Simulation summary

When BaIrSn3 (space group I4mm) is calculated with r2SCAN meta-GGA, the reflectivity (450 nm) is 48 %, the reflectivity (550 nm) is 49 %, the reflectivity (633 nm) is 52 % and the reflectivity (650 nm) is 54 %.
We ran r2SCAN meta-GGA on Y2CaGe2 (space group P4/mbm, tetragonal) and found that its reflectivity (450 nm) is 46 %, its reflectivity (550 nm) is 44 %, its reflectivity (633 nm) is 48 % and its reflectivity (650 nm) is 48 %.
We ran r2SCAN meta-GGA on Hf4C3N (space group R-3m, rhombohedral) and found that its reflectivity (450 nm) is 36 %, its reflectivity (550 nm) is 31 %, its reflectivity (633 nm) is 28 % and its reflectivity (650 nm) is 29 %.
We ran r2SCAN meta-GGA on LiScMgPt (space group F-43m) and found that its reflectivity (450 nm) is 41 %, its reflectivity (550 nm) is 52 %, its reflectivity (633 nm) is 42 % and its reflectivity (650 nm) is 36 %.
We ran r2SCAN meta-GGA on Cu12Zn3Si (space group P4/mmm) and found that its reflectivity (450 nm) is 52 %, its reflectivity (550 nm) is 69 %, its reflectivity (633 nm) is 82 % and its reflectivity (650 nm) is 84 %.
We ran r2SCAN meta-GGA on ZrHf4Sc4 (space group C2/m, monoclinic) and found that its reflectivity (450 nm) is 55 %, its reflectivity (550 nm) is 56 %, its reflectivity (633 nm) is 54 % and its reflectivity (650 nm) is 55 %.
When TaNb6Mo (space group Cmmm) is calculated with r2SCAN meta-GGA, the reflectivity (450 nm) is 57 %, the reflectivity (550 nm) is 56 %, the reflectivity (633 nm) is 57 % and the reflectivity (650 nm) is 57 %.
When ZrYGe4 (space group Amm2, orthorhombic) is calculated with r2SCAN meta-GGA, the reflectivity (450 nm) is 52 %, the reflectivity (550 nm) is 52 %, the reflectivity (633 nm) is 55 % and the reflectivity (650 nm) is 56 %.